Computed values

Sn2GeSe3 (P3m1) (+1.6% biaxial strain in the (11-20) plane) was studied in SOGGA11 (remark: doubtful), where its energy relative to the unstrained cell equals 3.569 meV/atom and its mean in-plane stress, positive in tension equals 1.682 GPa.

O3 Sn2 (P21/c, #14) (-2.25% equibiaxial strain in (001)) was studied in DFT (r2SCAN), where its energy relative to the unstrained cell equals 9.991 meV/atom and its mean in-plane stress, positive in tension equals -5.163 GPa.

Within MACE-MPA-0+D3(BJ) (machine-learned potential), B1 In1 P1 Sb1 (R3m, #160) (-0.5% uniaxial deformation along [0001]) is found to have an energy relative to the unstrained cell of 0.223 meV/atom and a uniaxial stress, positive in tension of -0.625 GPa.

Pb4 S1 Se2 Te1 (P4/mmm, #123) (+1% equibiaxial strain in (001)) was studied in AM05, where its energy relative to the unstrained cell equals 2.219 meV/atom and its mean in-plane stress, positive in tension equals 1.248 GPa.

Within PET-OMAD-S (machine-learned potential), CaF2-type CoSi2 (+2% (001) biaxial strain, out-of-plane dimension fixed) is found to have an energy relative to the unstrained cell of 13.21 meV/atom and a mean in-plane stress, positive in tension of 7.570 GPa.

Within PET-MAD-S 1.6 (machine-learned potential), ZrGeO4 (I41/a) (-0.75% biaxial strain in the (001) plane) is found to have an energy relative to the unstrained cell of 1.763 meV/atom and a mean in-plane stress, positive in tension of -3.630 GPa.

Within DFT (r2SCAN), Sc2InAl2N5 (R-3m) (-3.6% biaxial strain in the (0001) plane) is found to have an energy relative to the unstrained cell of 50.58 meV/atom and a mean in-plane stress, positive in tension of -22.66 GPa.

Within DFT (r2SCAN), Cd1 Hg1 Mg2 S2 Se2 (Pmm2, #25) (+1.5% equibiaxial strain in (010)) is found to have an energy relative to the unstrained cell of 3.062 meV/atom and a mean in-plane stress, positive in tension of 1.268 GPa.

wurtzite AlN (P63mc) (-2.4% biaxial strain in the (11-20) plane) was studied in DFT (LDA), where its energy relative to the unstrained cell equals 14.90 meV/atom and its mean in-plane stress, positive in tension equals -9.702 GPa.

Within DFT (PBEsol), Mg2 Pd3 Sc1 (P4/mmm, #123) (+3% uniaxial deformation along [110]) (remark: doubtful) is found to have an energy relative to the unstrained cell of 3.782 meV/atom.

Within DFT (r2SCAN), Ca3 Ge1 O8 Sr3 (C2/m, #12) (+3% (001) biaxial strain, out-of-plane dimension fixed) is found to have an energy relative to the unstrained cell of 20.70 meV/atom and a mean in-plane stress, positive in tension of 6.610 GPa.

Mg2CdZnTe4 (Pmm2) (+3.38% shear strain between [010] and [100]) was studied in PET-OMAD-S (machine-learned potential), where its energy relative to the unstrained cell equals 0.943 meV/atom and its shear stress equals 0.282 GPa.

Within LAK, Pd1 Pt1 Ta2 (Cmmm, #65) (+1.5% (001) biaxial strain, out-of-plane dimension fixed) (remark: doubtful) is found to have an energy relative to the unstrained cell of 11.80 meV/atom.

Within GFN1-xTB (tight binding), TiMoS4 (R3m) (-0.8% uniaxial strain along [1-100]) (remark: doubtful: it relaxed to a cell whose proportions differ from the given one's by over 8%) is found to have an energy relative to the unstrained cell of 0.401 meV/atom and a uniaxial stress, positive in tension of -0.979 GPa.

Ag1 Au2 In2 Sn1 (P-4m2, #115) (-1.5% equibiaxial strain in (001)) was studied in DFT (PBEsol) (remark: doubtful), where its energy relative to the unstrained cell equals 1.291 meV/atom.

Within Tersoff (force field), Ge5 Si3 (Pm, #6) (+2.4% equibiaxial strain in (001)) is found to have an energy relative to the unstrained cell of 13.68 meV/atom and a mean in-plane stress, positive in tension of 4.075 GPa.

Within Stillinger-Weber (force field), Hg2Zn3S5 (R3m) (-1% uniaxial strain along [11-20]) is found to have an energy relative to the unstrained cell of 0.585 meV/atom and a uniaxial stress, positive in tension of -0.817 GPa.

Within DFT (r2SCAN), chalcopyrite MgSiP2 (I-42d, #122) (+0.75% shear deformation between [100] and [001]) is found to have an energy relative to the unstrained cell of 0.207 meV/atom and a shear stress of 0.424 GPa.

Within DFT (r2SCAN), Br1 Cl3 Cs1 Mg1 Rb1 (I4mm, #107) (+2% equibiaxial strain in (001)) is found to have an energy relative to the unstrained cell of 3.418 meV/atom and a mean in-plane stress, positive in tension of 0.827 GPa.

B11 TiAg (P4/nmm) (+0.8% uniaxial strain along [110]) was studied in EAM (force field), where its energy relative to the unstrained cell equals 0.193 meV/atom and its uniaxial stress, positive in tension equals 0.313 GPa.

rhombohedral graphite (C) (R-3m) (-0.8% biaxial strain in the (0001) plane) was studied in SCAN+rVV10, where its energy relative to the unstrained cell equals 4.844 meV/atom and its mean in-plane stress, positive in tension equals -10.81 GPa.

Al1 Ga1 I6 Sn1 (R3, #146) (-0.5% uniaxial deformation along [1-100]) was studied in r2SCAN+D3(BJ), where its energy relative to the unstrained cell equals 0.057 meV/atom and its uniaxial stress, positive in tension equals -0.088 GPa.

Within PET-OMat-S (machine-learned potential), Cu1 Pt1 Sr1 Zn1 (R3m, #160) (uniaxial strain ∥ [1-100]: +2.4%, transverse dimensions constant) is found to have an energy relative to the unstrained cell of 4.513 meV/atom and a uniaxial stress, positive in tension of 2.685 GPa.

Within DFT (PBEsol), Cd2 S3 Se1 Zn2 (Cmm2, #35) (+3.6% uniaxial deformation along [010]) is found to have an energy relative to the unstrained cell of 5.701 meV/atom and a uniaxial stress, positive in tension of 2.238 GPa.

Within DFT (PBEsol), O6 Pb1 Sn2 Sr1 (R3, #146) (+1.6% uniaxial deformation along [0001]) is found to have an energy relative to the unstrained cell of 0.814 meV/atom and a uniaxial stress, positive in tension of 1.071 GPa.

Within DFT (PBEsol), O2 Sn1 (Pbca, #61) (+1.5% (001) biaxial strain, out-of-plane dimension fixed) is found to have an energy relative to the unstrained cell of 6.559 meV/atom and a mean in-plane stress, positive in tension of 5.898 GPa.

Within DFT (r2SCAN), Al3 As2 P1 (I-4m2, #119) (-0.8% equibiaxial strain in (110)) is found to have an energy relative to the unstrained cell of 1.139 meV/atom and a mean in-plane stress, positive in tension of -1.038 GPa.

Hg2 S1 Te1 (P-4m2, #115) (+1% equibiaxial strain in (001)) was studied in DFT (PBEsol), where its energy relative to the unstrained cell equals 0.745 meV/atom and its mean in-plane stress, positive in tension equals 0.409 GPa.

Within DFT (PBEsol), B1 Be2 F2 Fr1 O3 (R32, #155) (+2% (0001) biaxial strain, out-of-plane dimension fixed) is found to have an energy relative to the unstrained cell of 8.230 meV/atom and a mean in-plane stress, positive in tension of 4.500 GPa.

Mg2Zn3S5 (R3m) (+1.12% shear strain between [1-100] and [11-20]) was studied in DFT (PBEsol), where its energy relative to the unstrained cell equals 0.214 meV/atom and its shear stress equals 0.299 GPa.

m-HfO2 (+3% shear deformation between [100] and [010]) was studied in DFT (PBEsol), where its energy relative to the unstrained cell equals 4.507 meV/atom and its shear stress equals 4.210 GPa.

Within vdW-DF-cx, Mg7 S2 Se3 Te2 (R3m, #160) (+2% equibiaxial strain in (0001)) is found to have an energy relative to the unstrained cell of 5.176 meV/atom and a mean in-plane stress, positive in tension of 1.518 GPa.